First-principles data

W₂N (I4₁/amd), randomly distributed substitutional C on N sites, defect-to-lattice-site ratio 3.1:100, corresponding to 9% of the nitrogen positions by PBEsol => typical nearest-neighbor distance d(C–C) 4.82 angstrom, typical nearest-neighbor distance from C to N 2.89 angstrom, typical nearest-neighbor distance from C to W 2.09 angstrom, typical nearest-neighbor distance d(N–N) 2.86 angstrom, typical nearest-neighbor distance from N to W 2.10 angstrom, typical nearest-neighbor distance d(W–W) 2.73 angstrom
amorphous solid Ta₅₄Si₃₆C₁₀, generated by melt quenching by PBEsol (remark: a learned potential made the glass) => typical dNN(C–C) 3.16 angstrom, typical distance from C to its nearest Si neighbor 3.05 angstrom, typical distance from C to its nearest Ta neighbor 2.12 angstrom, typical dNN(Si–Si) 2.47 angstrom, typical distance from Si to its nearest Ta neighbor 2.55 angstrom, typical dNN(Ta–Ta) 2.85 angstrom
CoSi₂ (Fm3̄m), randomly distributed substitutional C on Si sites, defect-to-lattice-site ratio 5.8:100, corresponding to 9% of the silicon positions by PBEsol (remark: many defects may have changed form on relaxing; not fully relaxed) => typical nearest-neighbor distance d(C–C) 3.39 angstrom, typical nearest-neighbor distance from C to Co 1.95 angstrom, typical nearest-neighbor distance from C to Si 2.15 angstrom, typical nearest-neighbor distance d(Co–Co) 3.43 angstrom, typical nearest-neighbor distance from Co to Si 2.24 angstrom, typical nearest-neighbor distance d(Si–Si) 2.53 angstrom
amorphous solid Ru₆₅C₃₅, generated by melt quenching by PBEsol (remark: some light atoms bonded to each other; not fully relaxed; a learned potential made the glass) => typical dNN(C–C) 2.87 angstrom, typical distance from C to its nearest Ru neighbor 1.99 angstrom, typical dNN(Ru–Ru) 2.61 angstrom
TiSi₂ (Fddd), randomly distributed substitutional C on Si sites, defect-to-lattice-site ratio 2.9:100, corresponding to 4% of the silicon positions by PBEsol => typical nearest-neighbor distance d(C–C) 4.68 angstrom, typical nearest-neighbor distance from C to Ti 2.29 angstrom, typical nearest-neighbor distance from C to Si 2.09 angstrom, typical nearest-neighbor distance d(Ti–Ti) 3.13 angstrom, typical nearest-neighbor distance from Ti to Si 2.52 angstrom, typical nearest-neighbor distance d(Si–Si) 2.50 angstrom
WSi₂ (I4/mmm), randomly distributed C interstitials, 12.2 defects per 100 lattice sites by PBEsol (remark: the interstitials may not be on their most stable site; a cell changed shape, which a film might not allow) => typical nearest-neighbor distance d(C–C) 3.07 angstrom, typical nearest-neighbor distance from C to W 2.07 angstrom, typical nearest-neighbor distance from C to Si 1.86 angstrom, typical nearest-neighbor distance d(W–W) 3.14 angstrom, typical nearest-neighbor distance from W to Si 2.52 angstrom, typical nearest-neighbor distance d(Si–Si) 2.55 angstrom